Calculations on the scission of the Si-N bond of Si(NHSiH3)(NH2)2-NH2 (a Si3N4 model cluster) by H2F3⁻ in aqueous solution (1 M etchant, 3 more waters treated explicitly, associative channel) with ωB97M-V/SMD//B3LYP-D4 (remark: this method missed its lab check; ωB97M-V's Si-N barriers are far below those from measured etch rates) yield a Δ‡G at 25 °C (greatest increase from the reactants or any preceding local minimum) of 23.2 kJ mol⁻¹ and a log10 of the reaction rate per bond in 1/s from the Eyring equation at 25 °C with 1 M etchant of 8.7.
With ωB97M-V/SMD//B3LYP-D4, we obtain for the Si–N bond-breaking reaction between H3PO4 and SiF3-NHSi(NH2)3 (silicon nitride in the cluster approximation) under aqueous conditions (1 M etchant, 3 more waters treated explicitly, associative channel) (remark: this method missed its lab check; ωB97M-V's Si-N barriers are far below those from measured etch rates) a Δ‡G at 25 °C (greatest increase from the reactants or any preceding local minimum) of 36.0 kJ mol⁻¹ and a log10 of the reaction rate per bond in 1/s from the Eyring equation at 25 °C with 1 M etchant of 6.5.
Calculations on the aqueous oxidation of the Si-H bond of Si(SiH3)3-H (a cluster model of silicon) by H2O2 (no further explicit waters, etchant at 1 mol/L, one-step oxidation) with PBE0-D3(BJ)/SMD//B3LYP-D4 (remark: this method missed its lab check; a closed shell was kept, though an open one is lower; B3LYP-D4 and ωB97M-V disagree, so the saddle may be misplaced) yield a Δ‡G at 25 °C (greatest increase from the reactants or any preceding local minimum) of 141.9 kJ mol⁻¹ and a log10 of the reaction rate per bond in 1/s from the Eyring equation at 25 °C with 1 M etchant of -12.1.
Calculations on aqueous Y-O scission with HCl as the etching species (Y(OH)F(H2O)-OY(OH)2(H2O) cluster for Y2O3) (route starting with metal binding of the new group, in 1 M pre-associated etchant with 3 extra explicit solvent waters) with PBE0-D3(BJ)/SMD//B3LYP-D4 (remark: this method missed its lab check; the metal has fewer neighbors than in many solids, so may react far more easily than its film; the metal may hold too few waters; ωB97M-V's barriers on metals are below measured ones; forms with a further bridge, which can be much lower, were left out) yield a Δ‡G at 25 °C (greatest increase from the reactants or any preceding local minimum) of 46.4 kJ mol⁻¹ and a log10 k (Eyring, per bond, k in s⁻¹, 25 °C, 1 M preassociated etchant) of 4.7.
Calculations on the aqueous cleavage of the Sn-O bond of Sn(CH3)(OH)2-OSn(OH)2CH3 (a cluster model of a tin-oxo resist) by H2O2 (keeping its O-O bond) (with 3 extra explicit water molecules and 1 M etchant, route where the new group first attaches to the metal) with ωB97M-V/SMD//B3LYP-D4 (remark: this method missed its lab check; the metal has fewer neighbors than in many solids, so may react far more easily than its film; the metal may hold too few waters; ωB97M-V's barriers on metals are below measured ones; forms with a further bridge, which can be much lower, were left out) yield a Δ‡G at 25 °C (greatest increase from the reactants or any preceding local minimum) of 13.6 kJ mol⁻¹ and a log10 of the reaction rate per bond in 1/s from the Eyring equation at 25 °C with 1 M etchant of 10.4.
With LC-ωPBE-D3(BJ)/SMD//B3LYP-D4, we obtain for the aqueous cleavage of the Si-N bond of Si(NH2)2(OH)-NHSiH3 (a cluster model of silicon nitride) by H3PO4 (6 further explicit waters, etchant at 1 mol/L, associative path) (remark: this method missed its lab check; probably overstates the barrier, as another protonated group would leave first; another path, with a much lower barrier, may be taken instead; ωB97M-V's Si-N barriers are far below those from measured etch rates) a Δ‡G at 25 °C (greatest increase from the reactants or any preceding local minimum) of 44.0 kJ mol⁻¹ and a log10 of the reaction rate per bond in 1/s from the Eyring equation at 25 °C with 1 M etchant of 5.1.
With ωB97M-V/SMD//B3LYP-D4, we obtain for water-induced Si–F bond scission in the Si(SiH3)3–F cluster model of post-halogen-etch Si in aqueous media (+2 explicit H2O, pure H2O, associative) (remark: this method missed its lab check) a Δ‡G at 25 °C (greatest increase from the reactants or any preceding local minimum) of 81.7 kJ mol⁻¹ and a decadic logarithm of the Eyring–Polanyi rate per bond in s⁻¹ at 25 °C in neat water of -1.5.
Calculations on the wet-etch step in which water, helped by NH3, breaks the Si-Si bond of SiH(OH)-Si on an edge of a ten-atom silicon cluster terminated by H (cluster model of the (100) Si face) (explicit solvation by 3 extra waters, 1 molar etchant, direct channel, not via an adduct) with LC-ωPBE-D3(BJ)/SMD//B3LYP-D4 (remark: this method missed its lab check) yield a Δ‡G at 25 °C (greatest increase from the reactants or any preceding local minimum) of 50.5 kJ mol⁻¹ and a log10 of the reaction rate per bond in 1/s from the Eyring equation at 25 °C with 1 M etchant of 3.9.
Calculations on the aqueous cleavage of the In-As bond of In(OH)2(H2O)-AsH2 (a cluster model of InAs) by OH⁻ (6 further explicit waters, etchant at 1 mol/L, an alternative to the lowest path found, hydrolysis) with LC-ωPBE-D3(BJ)/SMD//B3LYP-D4 (remark: this method missed its lab check; the vibrations don't confirm a saddle; the metal has fewer neighbors than in many solids, so may react far more easily than its film; the metal may hold too few waters; ωB97M-V's barriers on metals are below measured ones) yield a Δ‡G at 25 °C (greatest increase from the reactants or any preceding local minimum) of 111.1 kJ mol⁻¹.
Calculations on the aqueous cleavage of the Si-N bond of Si(NHSiH3)(NH2)2-NHSiH3 (a cluster model of silicon nitride) by OH⁻ with N(CH3)4⁺ (3 further explicit waters, etchant at 1 mol/L, its parts already together, an alternative to the lowest path found, associative path) with r2SCAN-D4/SMD//B3LYP-D4 (remark: this method missed its lab check; ωB97M-V's Si-N barriers are far below those from measured etch rates) yield a Δ‡G at 25 °C (greatest increase from the reactants or any preceding local minimum) of 49.5 kJ mol⁻¹.
With ωB97M-V/SMD//B3LYP-D4, we obtain for Si–O bond cleavage in SiF3-OSiH3 (a cluster model of SiO2) by aqueous NH2OH attacking through its O atom (with 3 extra explicit water molecules and 1 M etchant, via an associative route other than the lowest route identified) (remark: this method missed its lab check) a Δ‡G at 25 °C (greatest increase from the reactants or any preceding local minimum) of 49.0 kJ mol⁻¹.
Calculations on the aqueous cleavage of the Si-N bond of Si(OSi(OH)3)(OH)2-NHSiH3 (a cluster model of nitride with silica on it) by HF with HCl (3 further explicit waters, etchant at 1 mol/L, its parts already together, associative path) with r2SCAN-D4/SMD//B3LYP-D4 (remark: this method missed its lab check; ωB97M-V's Si-N barriers are far below those from measured etch rates) yield a Δ‡G at 25 °C (greatest increase from the reactants or any preceding local minimum) of 22.3 kJ mol⁻¹ and a log10 k (Eyring, per bond, k in s⁻¹, 25 °C, 1 M preassociated etchant) of 8.9.
With LC-ωPBE-D3(BJ)/SMD//B3LYP-D4, we obtain for the aqueous cleavage of the Ti-O bond of Ti(OH)3-OTi(OH)3 (a cluster model of TiO2) by HF2⁻ (4 further explicit waters, etchant at 1 mol/L, a path on which the metal first binds the new group) (remark: this method missed its lab check; the metal has fewer neighbors than in many solids, so may react far more easily than its film; the metal may hold too few waters; ωB97M-V's barriers on metals are below measured ones; forms with a further bridge, which can be much lower, were left out) a Δ‡G at 25 °C (greatest increase from the reactants or any preceding local minimum) of 35.6 kJ mol⁻¹ and a log10 of the reaction rate per bond in 1/s from the Eyring equation at 25 °C with 1 M etchant of 6.6.
Calculations on the aqueous cleavage of the Si-Si bond of SiF-Si at a corner of a ten-atom cage cut from silicon and capped with H, as on a (111) face (a cluster model of silicon) by water (helped by NH3) (1 M etchant, 3 more waters treated explicitly, associative channel) with PBE0-D3(BJ)/SMD//B3LYP-D4 (remark: this method missed its lab check) yield a Δ‡G at 25 °C (greatest increase from the reactants or any preceding local minimum) of 47.7 kJ mol⁻¹ and a log10 of the reaction rate per bond in 1/s from the Eyring equation at 25 °C with 1 M etchant of 4.4.
With ωB97M-V/C-PCM//B3LYP-D4, we obtain for the aqueous oxidation of the Si-Ge bond of SiH2F-GeH3 (a cluster model of SiGe) by HO2⁻ (3 further explicit waters, etchant at 1 mol/L, an alternative to the lowest path found, multistep oxidation) (remark: this method missed its lab check; rough, as a constrained structure stands in for a saddle; ωB97M-V's barriers for Ge and SiGe are far above those from measured etch rates) a Δ‡G at 25 °C (greatest increase from the reactants or any preceding local minimum) of 56.7 kJ mol⁻¹.
Calculations on aqueous Sn-O scission with H3PO4 as the etching species (SnF3-OSn(OH)3 cluster for SnO2) (alternative path (not the lowest found) with the incoming ligand adding to the metal first, 3 extra explicit waters, 1 M etchant) with ωB97M-V/SMD//B3LYP-D4 (remark: this method missed its lab check; rough, as a constrained structure stands in for a saddle; the metal has fewer neighbors than in many solids, so may react far more easily than its film; the metal may hold too few waters; ωB97M-V's barriers on metals are below measured ones; forms with a further bridge, which can be much lower, were left out) yield a Δ‡G at 25 °C (greatest increase from the reactants or any preceding local minimum) of 73.2 kJ mol⁻¹.